Relaxed structures from a DFT study of interstitial O near the interface of SiO2 on Si(111)

They can include metastable forms and reference structures, such as a clean host or a free molecule. Learned potentials proposed many of the starting structures, and made any amorphous part.

A periodic cell (H6O86Si182, charge -2), relaxed in r2SCAN:
274
Lattice="11.5491 0 0 0 13.3358 0 -0.2515 0.7446 30.4363" pbc="T T T"
Si 7.605 0.126 0.5
Si 9.572 3.647 0.609
Si 11.471 0.289 0.705
Si 1.982 3.456 0.747
Si 0.039 6.919 0.735
Si 3.78 6.975 0.714
Si 1.874 10.293 0.747
Si 9.616 10.304 0.67
Si 5.62 10.37 0.695
Si 3.814 0.386 0.792
Si 5.72 3.603 0.804
Si 7.632 6.871 0.834
Si 7.674 2.41 1.327
Si 7.611 9.192 1.322
Si 11.486 2.515 1.461
Si 1.922 5.736 1.451
Si 9.622 5.83 1.504
Si 3.779 9.176 1.539
Si 11.504 9.154 1.491
Si 1.875 12.538 1.455
Si 5.707 12.547 1.53
Si 9.546 12.512 1.466
Si 5.673 5.826 1.555
Si 3.857 2.511 1.741
Si 7.658 2.464 3.729
Si 7.628 9.171 3.731
Si 11.489 2.493 3.827
Si 1.888 5.782 3.824
Si 9.591 5.818 3.848
Si 11.488 9.149 3.841
Si 1.862 12.499 3.825
Si 9.567 12.486 3.814
Si 5.697 5.827 3.891
Si 3.783 9.158 3.878
Si 5.682 12.494 3.868
Si 3.812 2.49 4.032
Si 9.559 1.372 4.6
Si 7.647 4.684 4.577
Si 11.502 4.703 4.635
Si 1.858 8.017 4.61
Si 5.727 8.063 4.622
Si 9.539 8.055 4.596
Si 7.63 11.375 4.591
Si 11.483 11.38 4.615
Si 1.844 1.368 4.663
Si 5.763 1.368 4.664
Si 3.789 4.725 4.711
Si 3.766 11.383 4.659
Si 7.644 4.705 6.941
Si 1.844 1.362 7.017
Si 5.737 1.366 7.007
Si 9.557 1.371 6.962
Si -0.055 4.706 6.985
Si 3.787 4.717 7.04
Si 1.859 8.027 6.964
Si 9.549 8.047 6.966
Si 5.721 8.054 6.98
Si 3.77 11.374 7.01
Si 7.637 11.363 6.955
Si 11.48 11.372 6.97
Si 9.557 3.596 7.745
Si 7.648 0.24 7.769
Si 11.461 0.249 7.785
Si 3.788 0.265 7.79
Si 1.854 3.592 7.788
Si 5.73 3.597 7.76
Si 3.788 6.944 7.775
Si 7.631 6.924 7.766
Si 11.479 6.933 7.757
Si 1.838 10.246 7.762
Si 5.71 10.272 7.774
Si 9.556 10.265 7.77
Si 1.853 3.593 10.135
Si 5.732 3.597 10.103
Si 9.554 3.601 10.095
Si -0.06 6.932 10.116
Si 3.783 6.932 10.122
Si 7.627 6.928 10.134
Si 1.83 10.238 10.111
Si 5.708 10.266 10.131
Si 9.557 10.264 10.134
Si 7.635 13.574 10.12
Si 11.454 13.58 10.144
Si 3.782 0.264 10.154
Si -0.09 2.481 10.891
Si 3.801 2.514 10.893
Si 7.646 2.463 10.881
Si 1.863 5.815 10.919
Si 5.692 5.805 10.915
Si 9.566 5.825 10.89
Si 3.766 9.155 10.886
Si 7.635 9.158 10.922
Si 1.84 12.456 10.889
Si 5.709 12.48 10.939
Si -0.089 9.136 10.95
Si 9.529 12.475 10.968
Si -0.089 2.481 13.234
Si 3.813 2.538 13.239
Si 7.655 2.458 13.227
Si 9.581 5.829 13.238
Si 3.754 9.151 13.224
Si 1.828 12.438 13.234
Si 1.872 5.811 13.282
Si 5.681 5.793 13.275
Si -0.104 9.124 13.324
Si 7.637 9.16 13.283
Si 5.702 12.48 13.305
Si 9.501 12.48 13.342
Si 1.88 1.366 13.844
Si 7.659 4.691 13.931
Si 5.711 1.398 14.026
Si -0.061 4.695 14.038
Si 5.686 8.044 13.95
Si 3.762 11.353 14.042
Si 9.557 1.384 14.119
Si 1.858 8.03 14.067
Si 9.508 8.009 14.147
Si 11.427 11.36 14.073
Si 3.762 4.723 14.196
Si 7.583 11.346 14.193
Si 1.91 1.336 16.125
Si 7.682 4.658 16.241
Si 5.673 8.044 16.262
Si 5.702 1.409 16.369
Si -0.037 4.701 16.387
Si 1.862 8.029 16.422
Si 3.729 11.337 16.393
Si 11.363 11.347 16.429
Si 9.571 1.405 16.51
Si 9.473 7.948 16.546
Si 3.755 4.727 16.645
Si 7.532 11.319 16.612
Si 0.03 13.611 17.037
Si 3.782 13.583 17.038
Si 7.437 6.797 17.136
Si 1.756 10.268 17.124
Si 1.795 3.435 17.165
Si 5.791 3.641 17.157
Si -0.053 6.911 17.198
Si 7.583 13.625 17.182
Si 9.589 3.675 17.255
Si 3.837 7.051 17.317
Si 5.545 10.145 17.303
Si 9.475 10.169 17.33
H 3.739 13.634 18.517
O 0.477 13.767 18.618
O 1.504 2.958 18.733
O 6.888 6.494 18.677
O 7.382 0.479 18.803
O 6.157 3.882 18.753
O 1.661 10.3 18.755
O 9.682 3.91 18.888
O 4.108 7.458 18.91
O 5.251 9.836 18.914
O 9.531 10.005 18.977
Si 1.13 1.594 19.539
Si 0.167 6.793 19.533
Si 6.524 5.21 19.632
H 1.218 5.811 19.888
Si 4.553 8.707 19.892
O 10.26 6.244 20.078
O 0.615 8.264 20.103
O 2.439 0.976 20.242
Si 9.479 4.811 20.244
Si 1.622 9.544 20.181
O 7.888 11.648 20.173
Si 7.981 13.26 20.187
O 9.518 13.71 20.317
Si 8.864 10.376 20.412
O 7.885 4.958 20.457
O 5.219 5.451 20.556
O 3.154 9.186 20.557
O 0.046 1.898 20.681
O 8.001 9.173 21.032
O 5.559 8.419 21.138
O 1.092 10.615 21.251
O 7.189 0.559 21.406
Si 10.592 0.862 21.421
O 4.68 1.243 21.446
O 10.046 4.1 21.544
O 10.022 10.732 21.46
Si 3.093 1.364 21.662
O -0.142 12.895 21.914
Si -0.136 11.286 22.045
O 2.606 2.859 22.06
Si 6.776 9.002 22.098
Si 5.06 5.553 22.178
Si 5.936 0.813 22.364
O 9.929 1.71 22.621
O 6.493 6.114 22.596
O 1.243 6.863 22.612
O 3.797 6.477 22.657
O 6.33 10.449 22.675
O 4.895 4.078 22.814
O 2.61 13.693 22.838
Si 10.316 3.28 22.913
H 0.421 7.107 23.045
O 0.335 3.346 23.211
O 5.585 12.828 23.184
O 6.299 1.961 23.402
O 7.276 8.219 23.426
Si 1.901 3.34 23.453
Si 2.451 6.335 23.568
O -0.012 10.86 23.58
Si 6.058 11.468 23.892
Si 5.748 3.35 23.987
O 2.347 4.782 23.955
Si 7.066 6.678 24.015
O 9.594 3.913 24.153
Si 2.249 0.677 24.396
O 6.935 4.32 24.381
O 2.301 2.272 24.598
O 8.371 6.084 24.739
O 0.74 13.561 24.682
O 4.819 11.022 24.825
O 7.343 11.69 24.851
H 9.857 13.078 24.906
O 5.741 6.681 25.014
O 2.336 7.097 25.004
Si 0.715 10.592 24.991
O 2.293 10.904 24.954
Si 8.407 4.326 25.2
O 4.78 3.108 25.255
O 0.591 9.023 25.293
O 3.329 13.26 25.331
Si 3.554 11.674 25.589
O 8.028 2.682 25.69
Si 11.099 13.061 25.667
Si 1.479 7.934 26.091
O 0.012 11.548 26.088
Si 7.59 12.052 26.428
Si 5.741 6.333 26.59
O 7.757 13.621 26.613
O 9.025 4.678 26.733
Si 5.093 3.334 26.826
O 8.954 11.307 26.901
O 10.979 0.664 26.961
Si 7.587 1.846 26.985
O 5.854 4.768 26.973
O 0.367 7.146 26.986
O 7.005 7.148 27.142
O 2.503 8.623 27.144
O 3.758 11.49 27.184
O 4.372 6.821 27.287
O 6.375 11.447 27.286
O 6.029 2.15 27.364
O 3.722 3.356 27.666
O 10.962 3.188 27.839
O 10.64 9.392 27.782
O 1.609 1.822 27.87
O 4.951 9.29 27.917
Si 0.006 1.701 28.046
Si 9.441 3.758 27.989
Si 3.811 8.152 27.981
Si 5.049 10.909 27.987
O 9.46 7.094 28.086
Si 10.903 7.806 28.071
Si 9.329 10.305 28.101
O 8.515 2.441 28.187
Si 7.965 7.671 28.284
O 8.077 9.288 28.313
Si 2.729 2.64 28.698
O 9.374 4.564 29.411
O 11.212 1.09 29.503
O 0.004 7.639 29.54
O 3.43 7.821 29.512
O 9.555 11.125 29.471
O 5.016 11.313 29.538
O 7.193 13.761 29.452
O 3.51 1.556 29.628
O 2.006 3.805 29.595
O 7.289 7.227 29.674
H 1.641 10.991 29.691
H 5.26 4.38 29.765

A periodic cell (H6O86Si182, charge -2), relaxed in r2SCAN:
274
Lattice="11.5491 0 0 0 13.3358 0 -0.2515 0.7446 30.4363" pbc="T T T"
Si 7.562 0.198 0.518
Si 9.518 3.612 0.519
Si 9.606 10.302 0.616
Si 11.462 0.293 0.667
Si 1.96 3.434 0.713
Si 0.011 6.875 0.721
Si 3.746 6.912 0.728
Si 1.85 10.283 0.718
Si 5.617 10.345 0.651
Si 3.761 0.366 0.793
Si 5.638 3.631 0.751
Si 7.599 6.833 0.814
Si 7.594 2.457 1.28
Si 7.607 9.166 1.276
Si 11.447 2.515 1.413
Si 11.482 9.131 1.449
Si 9.515 12.516 1.406
Si 1.886 5.703 1.475
Si 9.589 5.789 1.47
Si 3.76 9.149 1.474
Si 1.835 12.515 1.469
Si 5.673 12.525 1.489
Si 5.647 5.814 1.596
Si 3.824 2.5 1.73
Si 7.628 2.475 3.699
Si 7.619 9.163 3.696
Si 11.464 2.495 3.79
Si 1.865 5.771 3.837
Si 9.573 5.799 3.823
Si 11.471 9.14 3.806
Si 3.773 9.151 3.828
Si 1.837 12.491 3.827
Si 5.685 12.497 3.837
Si 9.544 12.492 3.771
Si 5.682 5.832 3.916
Si 3.79 2.485 4.019
Si 1.817 1.369 4.646
Si 5.746 1.37 4.647
Si 9.533 1.378 4.568
Si 7.631 4.683 4.578
Si 11.479 4.692 4.634
Si 1.846 8.017 4.588
Si 9.525 8.043 4.568
Si 5.715 8.073 4.611
Si 3.76 11.378 4.623
Si 7.623 11.367 4.566
Si 11.455 11.372 4.591
Si 3.772 4.717 4.716
Si 9.541 1.375 6.94
Si 7.634 4.704 6.942
Si 1.849 8.031 6.947
Si 9.538 8.044 6.946
Si 7.629 11.364 6.938
Si 1.825 1.365 7.004
Si 5.725 1.366 6.994
Si 3.773 4.714 7.043
Si 11.478 4.703 6.984
Si 5.711 8.064 6.971
Si 3.766 11.376 6.984
Si 11.459 11.371 6.952
Si 9.544 3.593 7.748
Si 11.47 6.936 7.746
Si 1.828 10.252 7.742
Si 7.637 0.242 7.758
Si 11.443 0.25 7.771
Si 3.774 0.267 7.773
Si 1.84 3.591 7.791
Si 5.719 3.596 7.76
Si 3.779 6.948 7.766
Si 7.62 6.928 7.758
Si 5.702 10.279 7.768
Si 9.543 10.261 7.761
Si 11.443 0.249 10.135
Si 3.774 0.269 10.143
Si 1.845 3.595 10.139
Si 5.727 3.599 10.106
Si 9.547 3.604 10.101
Si -0.066 6.938 10.11
Si 3.779 6.938 10.116
Si 7.621 6.937 10.13
Si 1.825 10.246 10.099
Si 5.704 10.276 10.129
Si 9.549 10.268 10.131
Si 7.629 13.581 10.114
Si 3.796 2.516 10.897
Si 7.641 2.467 10.892
Si 11.45 2.483 10.897
Si 1.859 5.822 10.916
Si 5.689 5.81 10.915
Si 9.559 5.833 10.89
Si 11.456 9.143 10.947
Si 3.762 9.162 10.881
Si 7.628 9.166 10.927
Si 1.831 12.464 10.882
Si 5.702 12.491 10.937
Si 9.521 12.48 10.967
Si -0.094 2.486 13.243
Si 3.814 2.544 13.247
Si 7.657 2.466 13.243
Si 9.578 5.843 13.242
Si 3.757 9.159 13.223
Si 1.824 12.448 13.231
Si 1.873 5.821 13.281
Si 5.685 5.801 13.279
Si -0.104 9.136 13.328
Si 7.635 9.174 13.294
Si 5.7 12.495 13.305
Si 9.496 12.491 13.346
Si 1.879 1.375 13.852
Si 7.662 4.7 13.95
Si 5.714 1.407 14.046
Si -0.061 4.707 14.034
Si 5.688 8.049 13.964
Si 3.761 11.363 14.035
Si 9.557 1.389 14.144
Si 1.861 8.04 14.068
Si 11.424 11.373 14.079
Si 3.764 4.732 14.198
Si 9.507 8.024 14.159
Si 7.578 11.365 14.205
Si 1.915 1.35 16.135
Si 7.695 4.667 16.265
Si 5.686 8.047 16.281
Si 5.709 1.421 16.395
Si -0.028 4.72 16.383
Si 1.875 8.045 16.426
Si 3.731 11.349 16.384
Si 11.363 11.367 16.438
Si 9.579 1.41 16.546
Si 9.474 7.97 16.566
Si 7.526 11.35 16.632
Si 3.764 4.74 16.653
Si 3.785 13.591 17.044
Si 1.758 10.285 17.12
Si 0.048 13.626 17.071
Si 1.801 3.454 17.168
Si 5.799 3.655 17.178
Si 7.449 6.801 17.174
Si -0.044 6.933 17.194
Si 9.614 3.684 17.269
Si 3.846 7.059 17.333
Si 5.544 10.157 17.303
Si 9.468 10.2 17.344
Si 7.582 13.651 17.251
H 3.734 13.619 18.523
O 0.522 13.783 18.646
O 1.495 2.991 18.737
O 6.917 6.484 18.722
O 6.16 3.888 18.776
O 1.665 10.328 18.751
O 7.374 0.521 18.873
O 9.749 3.914 18.904
O 4.128 7.451 18.931
O 5.238 9.849 18.913
O 9.508 10.073 18.993
Si 0.175 6.83 19.527
Si 1.17 1.625 19.56
Si 6.566 5.19 19.674
H 1.228 5.859 19.901
Si 4.544 8.724 19.896
O 10.265 6.28 20.062
O 0.595 8.308 20.103
O 2.512 1.064 20.246
Si 9.536 4.825 20.249
Si 1.616 9.578 20.179
O 7.893 11.718 20.254
Si 7.981 13.333 20.273
Si 8.861 10.432 20.439
O 9.53 13.77 20.355
O 7.941 4.915 20.471
O 3.142 9.198 20.551
O 0.093 1.908 20.715
O 5.304 5.415 20.657
O 7.998 9.214 21.043
O 5.547 8.475 21.154
O 1.098 10.659 21.244
O 7.246 0.657 21.521
Si 10.617 0.896 21.457
O 4.766 1.343 21.462
O 10.034 10.745 21.48
O 10.159 4.171 21.563
Si 3.179 1.442 21.667
O -0.151 12.916 21.964
O 2.732 2.946 22.076
Si 6.748 9.111 22.084
Si -0.127 11.304 22.065
Si 5.196 5.509 22.286
Si 5.957 0.895 22.463
O 9.963 1.782 22.645
O 6.648 6.106 22.65
O 1.419 6.951 22.576
O 6.375 10.572 22.634
O 3.951 6.466 22.749
O 2.665 13.755 22.819
Si 10.447 3.324 22.907
O 5.119 4.084 22.995
H 0.643 7.339 22.988
O 0.453 3.281 23.218
O 5.533 12.862 23.163
Si 2.022 3.361 23.485
O 7.165 8.358 23.467
O 6.238 1.929 23.627
Si 2.558 6.37 23.59
O 0.01 10.837 23.586
Si 6.07 11.545 23.892
O 2.366 4.83 23.968
Si 7.058 6.835 24.025
O 9.79 4.018 24.18
Si 5.838 3.353 24.291
Si 2.32 0.695 24.393
O 2.442 2.285 24.613
O 7.268 4.032 24.622
O 8.462 6.287 24.638
O 0.797 13.598 24.661
O 4.841 10.997 24.781
O 2.321 10.85 24.937
O 7.333 11.813 24.866
H 9.908 13.086 24.897
O 2.377 7.137 25.013
Si 0.739 10.578 25
Si 8.638 4.705 25.068
O 5.833 6.548 25.054
O 0.588 9.015 25.328
O 3.353 13.213 25.323
O 4.838 3.536 25.503
Si 3.581 11.629 25.567
Si 11.16 13.084 25.648
Si 1.477 7.91 26.108
O 0.065 11.569 26.081
O 6.312 1.954 26.507
Si 7.577 11.958 26.491
O 9.043 4.578 26.622
Si 5.807 6.255 26.668
O 8.954 11.124 26.814
O 11.038 0.677 26.939
O 0.345 7.087 26.951
Si 5.429 3.232 27.148
O 6.996 7.275 27.105
O 7.687 13.407 27.064
O 6.103 4.796 27.22
O 2.477 8.549 27.21
O 6.39 11.114 27.204
O 3.785 11.4 27.157
O 4.389 6.766 27.251
O 3.862 3.292 27.731
O 1.644 1.873 27.806
O 10.984 3.214 27.813
O 10.674 9.332 27.82
Si 7.164 1.496 27.902
O 8.633 2.271 27.908
Si 9.413 3.643 27.901
Si 0.053 1.733 28.008
O 9.441 7.034 28.038
Si 3.775 8.02 28.029
Si 5.047 10.794 27.986
Si 10.896 7.732 28.061
O 4.868 9.196 28.12
Si 9.362 10.257 28.099
Si 7.963 7.647 28.303
O 8.145 9.244 28.473
O 6.145 2.663 28.64
Si 2.787 2.633 28.67
O 9.252 4.461 29.316
O 9.579 11.172 29.419
O 7.273 13.93 29.388
O 11.266 1.113 29.471
O -0.014 7.524 29.529
O 3.366 7.592 29.529
O 5.096 11.377 29.489
O 3.403 1.462 29.636
O 2.025 3.79 29.579
O 7.267 7.137 29.663
H 1.61 11.017 29.662
H 5.098 4.574 29.754

A periodic cell (H6O86Si182), relaxed in r2SCAN:
274
Lattice="11.5491 0 0 0 13.3358 0 -0.2515 0.7446 30.4363" pbc="T T T"
Si 7.605 0.218 0.642
Si 9.533 3.644 0.602
Si 11.434 0.317 0.654
Si 3.775 0.418 0.744
Si 1.968 3.487 0.714
Si 0.011 6.912 0.723
Si 1.849 10.294 0.707
Si 9.585 10.294 0.674
Si 5.601 10.354 0.674
Si 5.674 3.623 0.81
Si 3.732 6.974 0.754
Si 7.609 6.879 0.868
Si 7.587 9.195 1.346
Si 7.636 2.476 1.404
Si 11.47 2.532 1.427
Si 1.842 12.546 1.401
Si 1.883 5.742 1.484
Si 9.599 5.828 1.506
Si 3.749 9.188 1.53
Si 11.487 9.153 1.471
Si 5.662 12.544 1.486
Si 9.543 12.505 1.467
Si 5.643 5.842 1.574
Si 3.818 2.52 1.735
Si 7.613 9.174 3.749
Si 7.638 2.48 3.79
Si 11.475 2.505 3.808
Si 1.865 5.785 3.848
Si 11.475 9.151 3.825
Si 1.844 12.513 3.785
Si 5.684 12.51 3.844
Si 9.547 12.497 3.822
Si 5.675 5.833 3.907
Si 9.581 5.816 3.854
Si 3.771 9.17 3.87
Si 3.789 2.497 4.027
Si 9.554 1.382 4.606
Si 7.631 4.707 4.597
Si 1.845 8.026 4.607
Si 5.708 8.07 4.629
Si 9.531 8.057 4.593
Si 3.753 11.4 4.627
Si 7.616 11.379 4.594
Si 11.476 11.383 4.593
Si 1.823 1.371 4.651
Si 5.735 1.373 4.671
Si 3.771 4.727 4.722
Si 11.485 4.703 4.65
Si 1.834 1.361 7.011
Si 5.725 1.362 7.015
Si 9.553 1.372 6.97
Si 3.779 4.713 7.05
Si 7.637 4.709 6.957
Si 11.485 4.702 6.998
Si 1.852 8.028 6.962
Si 9.544 8.046 6.964
Si 5.711 8.056 6.986
Si 3.767 11.383 6.989
Si 7.628 11.367 6.961
Si 11.474 11.374 6.955
Si 1.836 10.249 7.746
Si 7.641 0.242 7.774
Si 11.456 0.244 7.782
Si 3.777 0.263 7.79
Si 1.847 3.587 7.792
Si 5.725 3.594 7.763
Si 9.549 3.594 7.753
Si 3.78 6.943 7.777
Si 7.625 6.93 7.768
Si 11.474 6.933 7.758
Si 5.699 10.275 7.772
Si 9.554 10.264 7.762
Si 1.855 3.584 10.139
Si 5.739 3.586 10.107
Si 9.554 3.592 10.102
Si -0.06 6.926 10.119
Si 3.784 6.924 10.126
Si 7.629 6.926 10.134
Si 1.833 10.233 10.101
Si 5.705 10.263 10.134
Si 9.561 10.259 10.13
Si 7.634 13.568 10.129
Si 11.455 13.57 10.141
Si 3.78 0.254 10.156
Si -0.088 2.47 10.884
Si 3.808 2.504 10.888
Si 7.651 2.454 10.895
Si 1.862 5.809 10.919
Si 5.699 5.797 10.909
Si 9.564 5.817 10.889
Si -0.084 9.131 10.949
Si 3.765 9.147 10.887
Si 7.638 9.156 10.917
Si 1.839 12.445 10.886
Si 5.707 12.474 10.948
Si 9.531 12.466 10.966
Si 7.673 2.442 13.246
Si -0.078 2.462 13.225
Si 3.831 2.524 13.231
Si 9.583 5.812 13.238
Si 3.76 9.134 13.23
Si 1.832 12.42 13.232
Si 1.875 5.8 13.283
Si 5.699 5.779 13.267
Si -0.091 9.113 13.329
Si 7.648 9.153 13.28
Si 5.705 12.468 13.32
Si 9.509 12.465 13.342
Si 1.896 1.351 13.821
Si 5.702 8.027 13.94
Si 5.725 1.388 14.038
Si -0.058 4.674 14.024
Si 7.668 4.674 13.952
Si 3.76 11.335 14.047
Si 9.583 1.361 14.128
Si 1.866 8.014 14.082
Si 9.518 7.995 14.136
Si -0.117 11.348 14.084
Si 3.777 4.712 14.168
Si 7.594 11.337 14.199
Si 1.949 1.324 16.098
Si 7.703 4.633 16.27
Si 5.702 8.021 16.251
Si 5.73 1.398 16.385
Si -0.031 4.661 16.37
Si 1.872 7.999 16.448
Si 3.722 11.31 16.399
Si 11.374 11.331 16.446
Si 9.626 1.363 16.524
Si 9.486 7.923 16.533
Si 3.785 4.716 16.602
Si 7.552 11.307 16.623
Si 3.808 13.56 17.026
Si 1.838 3.434 17.116
Si 0.11 13.589 17.063
Si 5.8 3.635 17.179
Si 7.461 6.778 17.156
Si -0.057 6.859 17.185
Si 1.745 10.236 17.154
Si 7.62 13.618 17.187
Si 9.612 3.621 17.261
Si 3.871 7.02 17.298
Si 5.56 10.132 17.268
Si 9.486 10.133 17.338
H 3.747 13.607 18.503
O 0.677 13.746 18.618
O 1.594 2.985 18.702
O 6.948 6.492 18.72
O 7.439 0.517 18.815
O 6.1 3.918 18.79
O 1.567 10.267 18.788
O 9.696 3.801 18.909
O 4.21 7.385 18.896
O 5.257 9.823 18.882
O 9.523 9.896 18.987
Si 1.302 1.614 19.511
Si 0.199 6.661 19.503
Si 6.563 5.211 19.666
H 1.3 5.716 19.806
Si 4.564 8.686 19.838
O 0.607 8.139 20.077
O 7.951 11.641 20.098
O 10.355 6.069 20.161
Si 1.6 9.419 20.162
Si 8.078 13.246 20.154
O 9.637 13.647 20.247
O 2.643 1.126 20.263
Si 9.501 4.681 20.27
Si 8.891 10.361 20.403
O 7.918 4.909 20.482
O 3.141 9.086 20.474
O 0.178 1.867 20.638
O 5.342 5.474 20.705
O 7.981 9.249 21.137
O 5.525 8.535 21.153
Si 10.784 0.728 21.297
O 1.126 10.373 21.357
O 10.058 10.727 21.437
O 7.338 13.827 21.436
O 4.886 1.433 21.52
O 9.941 3.896 21.595
Si 3.287 1.51 21.687
O 0.098 12.774 21.703
Si -0.07 11.201 22.013
O 2.852 3.015 22.112
Si 6.657 9.268 22.074
Si 5.211 5.635 22.308
Si 6.163 0.983 22.393
O 1.382 6.874 22.543
O 6.275 10.782 22.526
O 10.196 1.475 22.605
O 6.631 6.277 22.743
Si 10.513 3.049 22.822
O 3.926 6.532 22.759
O 2.743 13.834 22.84
H 0.503 7.048 22.889
O 0.495 3.416 23.044
O 5.166 4.228 23.101
O 6.749 2.181 23.288
O 5.695 13.15 23.382
Si 2.036 3.431 23.457
O 6.931 8.607 23.549
Si 2.527 6.403 23.59
O -0.039 10.94 23.592
Si 6.063 11.669 23.866
O 2.419 4.862 24.034
Si 6.114 3.403 24.111
Si 6.898 7.092 24.104
O 9.795 3.31 24.288
O 9.958 4.796 24.307
Si 2.293 0.768 24.384
O 2.369 2.361 24.626
O 0.759 13.669 24.606
O 7.33 4.263 24.712
O 8.285 6.652 24.842
O 4.819 11.153 24.751
O 7.363 11.75 24.844
O 2.301 10.923 24.925
H 9.87 13.124 24.851
O 2.327 7.202 24.996
Si 0.713 10.657 24.984
O 5.654 6.733 25.103
Si 8.61 5.094 25.207
O 5.183 2.883 25.33
O 0.545 9.099 25.32
O 3.288 13.306 25.375
Si 3.543 11.718 25.564
Si 11.124 13.148 25.595
Si 1.428 7.987 26.085
O 0.052 11.656 26.071
Si 7.546 11.997 26.437
O 8.946 4.771 26.746
Si 5.645 6.331 26.681
O 7.511 13.568 26.824
O 10.947 0.758 26.881
Si 5.13 3.283 26.898
O 0.301 7.166 26.939
O 8.948 11.33 26.9
O 5.798 4.76 27.008
O 6.929 7.125 27.212
O 2.427 8.637 27.187
O 6.365 11.266 27.236
O 3.766 11.468 27.15
O 4.267 6.785 27.355
O 3.651 3.325 27.524
O 5.939 2.175 27.736
O 8.505 2.428 27.834
O 10.91 3.26 27.805
O 10.622 9.41 27.818
O 1.547 1.857 27.892
Si 9.38 3.769 27.938
Si 7.314 1.37 27.957
Si -0.053 1.757 28.009
Si 3.701 8.125 28.04
O 4.867 9.237 27.999
Si 5.016 10.845 27.977
O 9.419 7.105 28.054
Si 10.872 7.813 28.065
Si 9.305 10.317 28.106
Si 7.93 7.685 28.31
O 8.052 9.296 28.295
Si 2.703 2.682 28.655
O 7.312 0.731 29.44
O 11.069 1.143 29.446
O 9.187 4.471 29.385
O -0.03 7.593 29.523
O 9.474 11.167 29.466
O 5.07 11.358 29.5
O 3.511 1.609 29.58
O 2.03 3.873 29.553
O 3.307 7.784 29.555
O 7.283 7.243 29.704
H 1.627 10.975 29.651
H 5.268 4.38 29.763
